Within transition-state theory on r²SCAN+rVV10, the reaction Ru(EtCp)2 → C14H17Ru* + H* (by C-H scission; Ru(EtCp)2 = bis(ethylcyclopentadienyl)ruthenium) at a full inhibitor layer of HCOOH (bound by HCOOH → CHO2* + ½ H2; 6.7 per nm²) on clean Cu(111) surface (1.48 nm² supercell, gas pressure 10 Pa) (remark: not checked against measurements; an unconfirmed saddle; assumes that the H is carried off; the inhibitors move aside, over an unknown barrier; with estimated vibrations) is found to have a log10 of the net rate per site in s⁻¹, ignoring competing reactions (150 °C) of -18.7, a log10 of the net rate per site in s⁻¹, ignoring competing reactions (250 °C) of -15.2 and a log10 of the net rate per site in s⁻¹, ignoring competing reactions (350 °C) of -12.9. gaseous Si(NMe2)3(hmds) (hmds: bis(trimethylsilyl)amido) was studied in PBE0-D3(BJ), where its dipole moment equals 0.59 D, its HOMO energy equals -5.97 eV, its theoretical HOMO-LUMO gap equals 5.68 eV, its zero-point energy equals 1262.2 kJ/mol, its standard entropy at 298 K equals 768 J/(mol K) and its harmonic wavenumber of the strongest infrared band equals 958 cm-1. An O atom (neighbours Ga at 1.85 Å (which has 3 O), Ga at 1.90 Å (5 O), Zn at 1.98 Å (5 O); 3.13 Å from the defect) at an O vacancy (charge +1; the missing O was bonded to 1 In, 1 Ga and 2 Zn; nearest metals Ga at 1.8 Å, Zn at 2.1 Å, Zn at 2.5 Å, In at 2.6 Å and Ga at 3.5 Å) in a-InGaZnO4 (cooling rate 3 K/ps) was studied in r2SCAN (remark: not checked against measurements; a learned potential made the glass; it may ionize in a larger cell; this form is never the stable one in HSE06), where its isotropic ¹⁷O hyperfine coupling equals -53.5 MHz, its principal ¹⁷O hyperfine value (smallest in size) equals -43.4 MHz, its principal ¹⁷O hyperfine value (middle in size) equals -43.6 MHz and its principal ¹⁷O hyperfine value (largest in size) equals -73.5 MHz. the gas-phase dissociative ionization e⁻ + CuCl(CNMe) → CuCl⁺ + CNMe + 2 e⁻ (CNMe: methyl isocyanide) was studied in CCSD(T)//ωB97X-D3(BJ) (remark: not checked against measurements), where its thermochemical threshold energy at 0 K equals 12.57 eV. Within B2GP-PLYP-D3(BJ)//ωB97X-D3(BJ), the F⁻ + HfCl⁺ ion-pair channel of gas-phase HfFCl under electron impact (remark: not checked against measurements) is found to have a thermochemical threshold energy at 0 K of 10.46 eV. Within PBE0-D3(BJ), the gas-phase reaction BiCl2(SMe) → BiCl2 + SMe (remark: not checked against measurements) is found to have a bond dissociation enthalpy at 298 K of 215.9 kJ/mol and a reaction entropy at 298 K and 1 bar of 164 J/(mol K). The reaction [C4H9S]* + MoO2Cl2 → Cl* + [C4H9S]MoO2Cl at a full inhibitor layer of butanethiol (bound by BuSH + OH* → C4H9S* + H2O; 4.1 per nm²), less one molecule per cell, on amorphous WO3, OH coverage 4.1 nm⁻² (native WOx model) (simulation cell cross-section 1.46 nm²) was studied in r²SCAN+rVV10 (remark: not checked against measurements; from a constrained structure, not a true saddle; one patch of a glass that a learned potential made), where its transition-state energy (relative to the separated reactants) equals 0.14 eV and its activation barrier (from the adsorbed state) equals 1.03 eV. An In atom (neighbours O at 2.06, 2.09, 2.17, 2.19 and 2.24 Å; nearest metal Ga at 2.71 Å; 4.98 Å from the defect) at an O vacancy (charge +1; the missing O was bonded to 1 Ga and 3 Zn; nearest metals Zn at 1.8 Å, Zn at 1.8 Å, Zn at 2.1 Å, Ga at 2.7 Å and In at 3.5 Å) in amorphous phase of In-Ga-Zn-O with 1:2:1 cation stoichiometry was studied in r2SCAN (remark: not checked against measurements; a learned potential made the glass; it may ionize in a larger cell; this method's Ga and In couplings were 30 to 70% too small in two measured radicals; the isotropic part lacks core polarization; this form is never the stable one in HSE06), where its isotropic ¹¹⁵In hyperfine coupling equals 147 MHz, its principal ¹¹⁵In hyperfine value (smallest in size) equals 146 MHz, its principal ¹¹⁵In hyperfine value (middle in size) equals 146 MHz and its principal ¹¹⁵In hyperfine value (largest in size) equals 150 MHz. Within ωB97M-V//ωB97X-D3(BJ), the gas-phase dissociation SeMe(NCO)⁻ → SeMe⁻ + NCO (remark: not checked against measurements) is found to have a dissociation energy at 0 K of 2.21 eV. Within B2GP-PLYP-D3(BJ)//ωB97X-D3(BJ), the fragmentation of an isolated Hf(SiH3)4 molecule into Hf(SiH3)3⁻ and SiH3 upon electron attachment (remark: not checked against measurements; a ground state's spin is unsure) is found to have a thermochemical threshold energy at 0 K of 1.00 eV. a free-standing HfO2 slab (parent phase: polar orthorhombic Pca21, orientation: (100), cation layers: 6) (biaxially strained by -1.5%, bare surfaces, polar axis [001]) was studied in r²SCAN+rVV10 (remark: not checked against measurements), where its effective coordination number in cation layer 1 (counted from the surface, mean of both faces) equals 4.9, its effective coordination number in cation layer 2 (counted from the surface, mean of both faces) equals 6.3 and its effective coordination number in cation layer 3 (counted from the surface, mean of both faces) equals 6.6. Within r2SCAN, a Zn atom (bonded to 6 O; to 5 O without the defect; 4.00 Å from the defect) at an O vacancy (charge +2; the missing O was bonded to 2 In and 2 Zn; nearest metals Zn at 1.9 Å, In at 2.2 Å, In at 2.3 Å, Zn at 2.6 Å and Ga at 3.2 Å) in amorphous In-Ga-Zn oxide (In:Ga:Zn = 5:1:6) (remark: such values missed their lab check; a learned potential made the glass) is found to have a quadrupole coupling C_Q of ⁶⁷Zn of -22.4 MHz and a field-gradient asymmetry η of 0.46. A Ni atom (bonded to 8 C) of intact adsorbed NiCp2 on bare NiSi(010), in the setting Pnma, whose b is the shortest axis (coverage 0.89 per nm²) was studied in PBEsol ΔSCF on r²SCAN+rVV10 geometries (remark: not checked against measurements; the thin slab distorts; the surface is metastable, as it has a lower form; partly dissociated, with a bond stretched by over 18%; a charge-transfer final state, so the main line may lie higher; less sure for a transition metal in a compound), where its core-level Ni 2p3/2 binding-energy shift (relative to Ni bonded to 4 C in gaseous Ni(CO)4, after adding the adsorbate-free surface's work function) equals -3.83 eV. A Va_N center in GaN (μ_tot(q = +2) = 1 μB, μ_tot(q = +1) = 0 μB) was studied in DD-r²SCAN + one-dimensional multiphonon theory with HSE06 coupling (remark: one charge is never the lowest (negative U); depends on where the coupling is taken; such values missed their lab check badly, and real capture can be far faster), where its direct multiphonon capture cross-section at 300 K (hole capture at charge +1) equals 4e-19 cm². The reaction [C6H5N]H* + Hf(NMe2)4 → [C6H5N]Hf(NMe2)3* + HNMe2 (Hf(NMe2)4 = tetrakis(dimethylamido)hafnium) at a full inhibitor layer of aniline (bound by aniline + OH* → C6H6N* + H2O; 4.5 per nm²), less one molecule per cell, on amorphous Al2O3 with 7.2 OH per 100 Å² of surface (simulation cell cross-section 1.11 nm²) was studied in optB88-vdW//r²SCAN+rVV10 (remark: not checked against measurements; one patch of a glass that a learned potential made; the slab has a lower form), where its transition-state energy (relative to the separated reactants) equals 0.71 eV, its activation barrier (from the adsorbed state) equals 1.71 eV, its reaction energy (from the separated reactants to the adsorbed products) equals 0.41 eV and its reaction energy (from the separated reactants to the separated products) equals 0.25 eV. Within rev-vdW-DF2 + harmonic transition-state theory, inward diffusion of H at the Si-terminated tetragonal WSi2(112) surface (the most weakly bound atom of an adsorbed layer of 9.7 H atoms/nm² (8 per cell), with the others left on the surface, from its most stable site on the surface to that up to 2.15 Å deep, no tunneling) (remark: not checked against measurements) is found to have a log10 of the rate constant in s⁻¹ (200 °C) of -4.2, a log10 of the rate constant in s⁻¹ (300 °C) of -1.2 and a log10 of the rate constant in s⁻¹ (400 °C) of 0.9.